DFT results

Ge:As (30 nm, 2×10¹⁹ cm⁻³) on Ge:Ga (1×10¹⁷ cm⁻³) after 830 °C/20 s annealing; VASP (r2SCAN) with the Fermi model; active dopant concentration at zero depth 0.177 10¹⁹ cm⁻³